First-principles data

Cd(SO2)2(AsF6)2 [Fdd2] by r²SCAN → m*_DOS (electrons) 12 m₀, conduction-band effective DOS at 300 K 1e+21 cm^-3, CB1–CB2 separation 0.00 eV, mh* 10 m₀, m*_DOS,h 7.3 m₀, hole effective density of states (Nv) at 300 K 4.9e+20 cm^-3
Gd2NF3 [Ibam] by r²SCAN → m*_DOS (electrons) 0.81 m₀, conduction-band effective DOS at 300 K 1.8e+19 cm^-3, ΔE to next CB (same spin) 0.48 eV, mh* 2.2 m₀, m*_DOS,h 6.3 m₀, hole effective density of states (Nv) at 300 K 3.9e+20 cm^-3
Ba2CaCr2O6 [I4/mmm] by r²SCAN+U → m*_DOS (electrons) 1.8 m₀, conduction-band effective DOS at 300 K 6.1e+19 cm^-3, ΔE to next CB (same spin) 2.36 eV, mh* 3.9 m₀, m*_DOS,h 5.4 m₀, hole effective density of states (Nv) at 300 K 3.1e+20 cm^-3
CsCrPuCl6 [C2] by r²SCAN+U+rVV10 → m*_DOS (electrons) 21 m₀, conduction-band effective DOS at 300 K 2.4e+21 cm^-3, ΔE to next CB (same spin) 0.10 eV, mh* 18 m₀, m*_DOS,h 11 m₀, hole effective density of states (Nv) at 300 K 9.2e+20 cm^-3
Ca3GaN3 [P21/c] by r²SCAN → m*_DOS (electrons) 0.31 m₀, conduction-band effective DOS at 300 K 4.4e+18 cm^-3, CB1–CB2 separation 0.52 eV, mh* 4.8 m₀, m*_DOS,h 8.6 m₀, hole effective density of states (Nv) at 300 K 6.3e+20 cm^-3
Li4Mn3O7 [P-1] by r²SCAN+U → m*_DOS (electrons) 1.5 m₀, conduction-band effective DOS at 300 K 4.7e+19 cm^-3, ΔE to next CB (same spin) 0.17 eV, E_CBM(opposite spin) − E_CBM 0.57 eV, mh* 5.9 m₀, m*_DOS,h 9.5 m₀
perovskite ScRhO3 by r²SCAN → m*_DOS (electrons) 6.4 m₀, conduction-band effective DOS at 300 K 4.1e+20 cm^-3, CB1–CB2 separation 0.00 eV, mh* 2.3 m₀, m*_DOS,h 4.1 m₀, hole effective density of states (Nv) at 300 K 2.1e+20 cm^-3
CsCaAsS4 [P21/m] by r²SCAN+rVV10 → m*_DOS (electrons) 1.1 m₀, conduction-band effective DOS at 300 K 2.9e+19 cm^-3, CB1–CB2 separation 0.16 eV, mh* 1.9 m₀, m*_DOS,h 4.8 m₀, hole effective density of states (Nv) at 300 K 2.6e+20 cm^-3
Ba4MgPu3O12 [C2/m] by r²SCAN → m*_DOS (electrons) 29 m₀, conduction-band effective DOS at 300 K 3.9e+21 cm^-3, ΔE to next CB (same spin) 0.00 eV, m*_DOS,h 23 m₀, hole effective density of states (Nv) at 300 K 2.7e+21 cm^-3, energy separation to the next valence band of the same spin 0.01 eV
Cs4Mg3H10 [Cmce] by r²SCAN → m*_DOS (electrons) 0.94 m₀, conduction-band effective DOS at 300 K 2.3e+19 cm^-3, CB1–CB2 separation 0.35 eV, mh* 2.1 m₀, m*_DOS,h 3.7 m₀, hole effective density of states (Nv) at 300 K 1.8e+20 cm^-3
MgP2O6 [C2/c] by r²SCAN → m*_DOS (electrons) 0.51 m₀, conduction-band effective DOS at 300 K 9.2e+18 cm^-3, CB1–CB2 separation 1.11 eV, mh* 3.2 m₀, m*_DOS,h 5.6 m₀, hole effective density of states (Nv) at 300 K 3.3e+20 cm^-3
KTlSn2Br6 [R3] by r²SCAN+rVV10 → m*_DOS (electrons) 4.6 m₀, conduction-band effective DOS at 300 K 2.4e+20 cm^-3, CB1–CB2 separation 0.00 eV, mh* 0.98 m₀, m*_DOS,h 0.93 m₀, hole effective density of states (Nv) at 300 K 2.2e+19 cm^-3
RbKTl2Br4 [P2/m] by r²SCAN+rVV10 → m*_DOS (electrons) 0.46 m₀, conduction-band effective DOS at 300 K 7.7e+18 cm^-3, CB1–CB2 separation 0.59 eV, mh* 2.9 m₀, m*_DOS,h 4.3 m₀, hole effective density of states (Nv) at 300 K 2.3e+20 cm^-3
MgNb2O4 [Pbcm] by r²SCAN → m*_DOS (electrons) 2.2 m₀, conduction-band effective DOS at 300 K 8.1e+19 cm^-3, CB1–CB2 separation 0.00 eV, mh* 0.75 m₀, m*_DOS,h 0.74 m₀, hole effective density of states (Nv) at 300 K 1.6e+19 cm^-3
Ba4PbO5 [I4] by r²SCAN → m*_DOS (electrons) 1.3 m₀, conduction-band effective DOS at 300 K 3.7e+19 cm^-3, CB1–CB2 separation 0.37 eV, mh* 2.1 m₀, m*_DOS,h 8.3 m₀, hole effective density of states (Nv) at 300 K 6e+20 cm^-3
Rb2CaPaS4 [P2/m] by r²SCAN+rVV10 → m*_DOS (electrons) 2.0 m₀, conduction-band effective DOS at 300 K 6.9e+19 cm^-3, ΔE to next CB (same spin) 0.17 eV, m*_DOS,h 23 m₀, hole effective density of states (Nv) at 300 K 2.8e+21 cm^-3, energy separation to the next valence band of the same spin 1.98 eV
Na2Tl2B10O17 [C2/c] by r²SCAN → m*_DOS (electrons) 6.4 m₀, conduction-band effective DOS at 300 K 4.1e+20 cm^-3, CB1–CB2 separation 0.00 eV, mh* 5.3 m₀, m*_DOS,h 5.1 m₀, hole effective density of states (Nv) at 300 K 2.9e+20 cm^-3
K2BaUTe4 [P2/m] by r²SCAN+rVV10 → m*_DOS (electrons) 6.3 m₀, conduction-band effective DOS at 300 K 4e+20 cm^-3, ΔE to next CB (same spin) 0.29 eV, mh* 1.4 m₀, m*_DOS,h 2.9 m₀, hole effective density of states (Nv) at 300 K 1.3e+20 cm^-3
KSO2Cl [P21] by r²SCAN → m*_DOS (electrons) 8.2 m₀, conduction-band effective DOS at 300 K 5.9e+20 cm^-3, CB1–CB2 separation 0.02 eV, mh* 7.7 m₀, m*_DOS,h 10 m₀, hole effective density of states (Nv) at 300 K 8.4e+20 cm^-3
LaCeO2I2 [P4mm] by r²SCAN+rVV10 → m*_DOS (electrons) 2.2 m₀, conduction-band effective DOS at 300 K 8.5e+19 cm^-3, ΔE to next CB (same spin) 0.21 eV, E_CBM(opposite spin) − E_CBM 0.57 eV, mh* 41 m₀, m*_DOS,h 13 m₀
α-MnCl2·4H2O by r²SCAN+U+rVV10 → m*_DOS (electrons) 0.43 m₀, conduction-band effective DOS at 300 K 7e+18 cm^-3, ΔE to next CB (same spin) 0.75 eV, m*_DOS,h 23 m₀, hole effective density of states (Nv) at 300 K 2.8e+21 cm^-3, energy separation to the next valence band of the same spin 0.00 eV
BaSrMgS3 [Pnma] by r²SCAN+rVV10 → m*_DOS (electrons) 0.49 m₀, conduction-band effective DOS at 300 K 8.5e+18 cm^-3, CB1–CB2 separation 0.23 eV, mh* 1.2 m₀, m*_DOS,h 1.3 m₀, hole effective density of states (Nv) at 300 K 3.9e+19 cm^-3
Cs5AgAs2 [R-3m] by r²SCAN+rVV10 → m*_DOS (electrons) 0.90 m₀, conduction-band effective DOS at 300 K 2.2e+19 cm^-3, CB1–CB2 separation 0.00 eV, mh* 0.99 m₀, m*_DOS,h 1.9 m₀, hole effective density of states (Nv) at 300 K 6.8e+19 cm^-3
RaReF6 [R-3m] by r²SCAN → m*_DOS (electrons) 10 m₀, conduction-band effective DOS at 300 K 8.2e+20 cm^-3, ΔE to next CB (same spin) 0.02 eV, E_CBM(opposite spin) − E_CBM 1.78 eV, mh* 35 m₀, m*_DOS,h 26 m₀